GaN (P63mc), Na on Ga's site at the threading edge (a-type) dislocation, Burgers vector 1/3⟨11-20⟩, line along [0001], glide plane (1-100), core structure: 5/7 ring, one defect per 10.4 Å of line | r2SCAN | nearest-neighbour distance of Na in the bulk, charge state -2: 2.20 Å | net charge on the sodium atom from Löwdin population analysis, for the bulk defect with total charge -2: 0.80 e